{"compound": "Ca4P2Te", "space_group": "Fd-3m", "system": "at 300 K", "method": "r2SCAN+rVV10", "median mean free path (MFP) of heat-conducting phonons [nm]": 22, "median vg of heat-carrying phonons [km s⁻¹]": 2.3, "median lifetime of heat-carrying phonons [ps]": 11}
{"compound": "KCu(CO3)F", "space_group": "Pmc21", "system": "at 300 K", "method": "r2SCAN", "phonon thermal conductivity along the a axis [W/m·K]": 2.4, "κph ∥ b [W/m·K]": 1.1, "lattice thermal conductivity κl in the c direction [W/m·K]": 1.7}
{"compound": "PbS", "space_group": "Pm-3m", "system": "electrons", "method": "HSE06+SOC", "Seebeck coefficient S at T = 300 K and doping concentration 1e+18 cm⁻³ [uV/K]": 40, "Seebeck coefficient S at T = 300 K and doping concentration 1e+19 cm⁻³ [uV/K]": 40, "Seebeck coefficient S at T = 300 K and doping concentration 1e+20 cm⁻³ [uV/K]": 40, "Seebeck coefficient S at T = 300 K and doping concentration 1e+21 cm⁻³ [uV/K]": -11}
{"compound": "ZrNb2C2", "space_group": "Immm", "method": "r2SCAN", "vibrational free energy at 50 K [meV atom⁻¹]": 67, "vibrational free energy at 100 K [meV atom⁻¹]": 65, "vibrational free energy at 200 K [meV atom⁻¹]": 57, "vibrational free energy at 298 K [meV atom⁻¹]": 41, "vibrational free energy at 600 K [meV atom⁻¹]": -44, "vibrational free energy at 1000 K [meV atom⁻¹]": -213}
{"compound": "CaMg5Bi4", "space_group": "P-3m1", "system": "mobile electrons", "method": "r2SCAN+SOC", "remark": "The undoped crystal's own electrons and holes change the coefficient by 10 μV/K or more up to 10¹⁹ per cm³ at 300 K, up to 10²⁰ at 600 K and up to 10²⁰ at 900 K, and the second set's often at heavier doping and lower temperature too. Those values hang on the gap, and on giving electrons and holes the same relaxation time. r2SCAN usually makes a gap too narrow. HSE06 gives these bands no gap", "maximum PF/τ at 300 K [×10¹⁰ W/(m K² s)]": 15, "maximum PF/τ at 600 K [×10¹⁰ W/(m K² s)]": 28, "maximum PF/τ at 900 K [×10¹⁰ W/(m K² s)]": 39}
{"compound": "MnTiSb2O8", "space_group": "Cmmm", "method": "r2SCAN+U and HSE06", "highest longitudinal-optic (LO) polar mode frequency [cm-1]": 831}
{"compound": "KYTe2", "space_group": "R-3m", "method": "HSE06", "ion-clamped dielectric constant": 5.71, "optical refractive index": 2.39, "optical anisotropy Δn": 0.344, "reflectance R (hν < Eg)": 0.168, "high-frequency polarizability α∞ [Å³ per formula unit]": 20.4}
{"compound": "GdY15O24", "space_group": "C2", "method": "r2SCAN and HSE06", "remark": "signs depend on the cell's orientation", "piezoelectric coefficient e34 [C m⁻²]": 0.01, "piezoelectric coefficient e36 [C m⁻²]": 0.00}
{"compound": "TaV(PO4)3", "space_group": "R3c", "method": "r2SCAN+U", "P–O nearest-neighbor distance [angstrom]": 1.51, "V–O nearest-neighbor distance [angstrom]": 1.90, "Ta–O nearest-neighbor distance [angstrom]": 1.94}
{"compound": "NaSr3SbO6", "space_group": "R-3c", "system": "at 600 K", "method": "r2SCAN", "single-grain lattice thermal conductivity κl (a axis, 100 nm grain) [W/m·K]": 2.0, "κL along b in a single 100 nm grain [W/m·K]": 2.0, "phonon thermal conductivity in the c direction inside one 100 nm grain [W/m·K]": 2.3}
{"compound": "Ca2ZrSe4", "space_group": "Pbam", "method": "r2SCAN and r2SCAN+rVV10", "highest longitudinal-optic (LO) polar mode frequency [cm-1]": 270}
{"compound": "BiTa3O9", "space_group": "P21/m", "system": "mobile electrons", "method": "HSE06+SOC", "maximum PF/τ at 300 K [×10¹⁰ W/(m K² s)]": 10, "maximum PF/τ at 600 K [×10¹⁰ W/(m K² s)]": 12, "maximum PF/τ at 900 K [×10¹⁰ W/(m K² s)]": 13}
{"compound": "YScSe3", "space_group": "R3", "method": "r2SCAN+rVV10", "per-axis rms displacement of Y atoms from equilibrium at 298 K [angstrom]": 0.095, "per-axis rms displacement of Sc atoms from equilibrium at 298 K [angstrom]": 0.095, "per-axis rms displacement of Se atoms from equilibrium at 298 K [angstrom]": 0.095}
{"compound": "Y2B3C2", "space_group": "Cmmm", "method": "r2SCAN", "plasma energy ħω_p along a [eV]": 4.5, "ωp (E ∥ b) [eV]": 5.5, "c-axis plasma frequency [eV]": 4.1}
{"compound": "MnCr(PO4)2", "space_group": "P21/m", "system": "at 600 K", "method": "r2SCAN+U", "phonon frequency below which 50% of the heat is carried for a grain size of 100 nm [cm-1]": 91, "phonon frequency below which 90% of the heat is carried for a grain size of 100 nm [cm-1]": 236}
{"compound": "ordered Ta0.5Nb0.5C", "space_group": "P4/mmm", "method": "PBEsol+SOC", "energy below which phonons contribute half of the electrical resistivity at 77 K [meV]": 17}